Computed values

Formula & Symmetry & Case & Method & Remark & Result \\
\hline
the gas-phase dissociative ionization e⁻ + Mo(iPrCp)2H2 → Mo(iPrCp)H2 + iPrCp⁺ (rearranged) + 2 e⁻ & - & - & PBE0-D3(BJ)//ωB97X-D3(BJ) & not checked against measurements & thermochemical threshold energy at 0 K 11.90 eV \\
Sc3Ni4Ge4 & Immm, orthorhombic & r²SCAN geometry, a < b < c setting & PBEsol + Boltzmann transport with a constant mean free path & the same calculation in r2SCAN missed its lab check & ordinary weak-field Hall coefficient at 295 K (negative if electron-like) (field along a) 1.13 ×10⁻¹⁰ m³/C; ordinary weak-field Hall coefficient at 295 K (negative if electron-like) (field along b) 1.59 ×10⁻¹⁰ m³/C; ordinary weak-field Hall coefficient at 295 K (negative if electron-like) (field along c) 0.689 ×10⁻¹⁰ m³/C; ordinary weak-field Hall coefficient at 295 K (negative if electron-like) (averaged over directions) 1.14 ×10⁻¹⁰ m³/C \\
clean Ru(0001) & - & reaction [C5H14NSi]* + Hf(MeCp)2Me(OMe) → Me* + [C5H14NSi]Hf(MeCp)2(OMe)* (Hf(MeCp)2Me(OMe) = methoxo(methyl)bis(methylcyclopentadienyl)hafnium) at a full inhibitor layer of (dimethylamino)trimethylsilane (bound by SiMe3(NMe2) → SiC5H14N* + ½ H2; 1.9 per nm²), A = 1.57 nm², P = 10 Pa & transition-state theory on optB88-vdW//r2SCAN+rVV10 & not checked against measurements; from a constrained structure, not a true saddle; with estimated vibrations & log10 of the rate constant of the reaction from the adsorbed state in s⁻¹ (250 °C) -11.0 \\
gaseous [NbH5]2 & - & - & PBE0-D3(BJ) & - & shortest Nb-H distance (centre to ligand) 1.728 Å; longest Nb-H distance (centre to ligand) 1.968 Å; intrinsic atomic orbital charge on the central Nb 0.86 e; Bader charge on the central Nb 1.89 e; distance between the two central atoms 2.855 Å \\
gas-phase protolysis Ti(N(CH3)2)4 + CH3OH → Ti(N(CH3)2)3(CH3O) + HN(CH3)2 & - & - & ωB97X-D3(BJ) & - & Ti-N distance (reacting bond in the first reactant) 1.90 Å; Ti-N Mayer bond order (reacting bond in the first reactant) 0.96; Hirshfeld charge on the Ti in the first reactant 0.51 e; H-O distance (reacting bond in the second reactant) 0.96 Å; H-O Mayer bond order (reacting bond in the second reactant) 0.98 \\
β-Si3N4 & - & carbon replacing nitrogen neighboring boron replacing silicon, charge -1, spin 1/2, on the N site with 3 Si at a mean 1.73 Å, about Cs symmetry, nucleus: Si with 3 N at 1.74 to 1.76 Å and 1 C at 1.82 Å, 1.82 Å from the atom with the most spin, mean of 2 alike & r2SCAN on HSE06 geometries & - & net spin on the atom (in its Voronoi cell) 0.024 electrons \\
RhAl & Pm-3m, cubic & substitutional Mo on the Rh sublattice at an anti-phase boundary on (110), R = 1/2[1-11], after in-plane sliding away from the ideal structure & r²SCAN & not checked against measurements; the reference site may not be converged; the guest's magnetic state differs between sites & segregation energy (on the site nearest the fault plane, negative if bound) 0.395 eV; segregation energy (on the lowest site near the fault, negative if bound) 0.384 eV \\
GaAs:Se (F-43m, N_Se = 8.1×10²⁰ cm⁻³, 3.7% of As sites) & - & periodic neutral impurities, r2SCAN lattice of the undoped host, spin-orbit coupling neglected & TASK on r2SCAN geometries & not checked against measurements & shift on doping of the lowest level into which the conduction band edge splits -0.155 eV; spectral weight of the lowest level into which the conduction band edge splits 85 %; shift on doping of the second-lowest level into which the conduction band edge splits 0.266 eV; spectral weight of the second-lowest level into which the conduction band edge splits 14 % \\
gaseous Mg(CF3)2⁺ & - & doublet, rearranged, cation of: bis(trifluoromethyl)magnesium & ωB97X-D3(BJ) & - & Hirshfeld charge on the Mg atom 0.95 e; Hirshfeld spin population on the Mg atom 0.01 \\
a-In–Ga–Zn–O with cation ratio In:Ga:Zn = 10:1:1 & - & In atom (bonded to 6 O; to 4 O without the defect; 2.56 Å from the defect) at interstitial H (charge -1; as a hydroxyl; nearest metals Zn at 2.5 Å, In at 2.6 Å, In at 2.6 Å, In at 3.0 Å and In at 3.3 Å) & HSE06 on r2SCAN geometries & such values missed their lab check, which had only other elements; a learned potential made the glass; it may ionize in a larger cell; metals trap two of the electrons, and in HSE06 such forms are almost never as stable as charge +1 & quadrupole coupling C_Q of ¹¹⁵In 393 MHz \\
HCO* → CO* + H* on the Si-terminated (10-11) surface of hexagonal MoSi2 & - & - & rev-vdW-DF2 & this method missed its lab check; the saddle has no imaginary mode on a rigid slab; a much lower path may exist; the saddle is mainly another motion than the bond's breaking & activation barrier from the adsorbed reactant 1.25 eV \\
helium–cadmium neutral-atom pair in isolation & - & lowest-energy state found, μ > 0 for Cd(δ+) polarity & scalar-relativistic r2SCAN & - & dipole moment (0.3 Å apart) 0.04 D; dipole moment (0.35 Å apart) -1.23 D; dipole moment (0.4 Å apart) -1.28 D; dipole moment (0.45 Å apart) -1.36 D; dipole moment (0.5 Å apart) -1.49 D; dipole moment (0.6 Å apart) -2.00 D \\
Zr5Te4 & I4/m & r2SCAN structure & LAK + Boltzmann transport with a constant relaxation time & the same calculation in r2SCAN missed its lab check on Hall coefficients for a constant mean free path; a component's sign depends on the scattering that is assumed & ordinary weak-field Hall coefficient at 295 K (negative if electron-like) (field along a) 1.54 ×10⁻¹⁰ m³/C; ordinary weak-field Hall coefficient at 295 K (negative if electron-like) (field along c) 9.28 ×10⁻¹⁰ m³/C; ordinary weak-field Hall coefficient at 295 K (negative if electron-like) (averaged over directions) 4.12 ×10⁻¹⁰ m³/C \\
wurtzite ZnO & P6_3mc, hexagonal & interstitial hydrogen atom, charge state +1 & GGA-PBEsol & its small supercell probably lowers the symmetry; rough, as an atom is too loosely held to be harmonic & on-site force constant of H (softest direction) 1.2 eV/Å²; on-site force constant of H (intermediate direction) 1.2 eV/Å²; on-site force constant of H (stiffest direction) 44.6 eV/Å² \\
low quartz (SiO2) & - & vanadium replacing silicon, most favourable atomic arrangement for each defect charge & r²SCAN & not checked against measurements & relaxation volume (charge 0) 10.3 Å³ \\
fluorine-on-oxygen substitutional defect in InGaZnO4 (amorphous, 3 K/ps cooling) & - & EF = E_CBM, μ referenced to ½F2 and ½O2 & r²SCAN & a learned potential made the glass; not checked against measurements; some sites trap no further electrons & standard deviation over sites of the formation energy (charge +1) 0.42 eV \\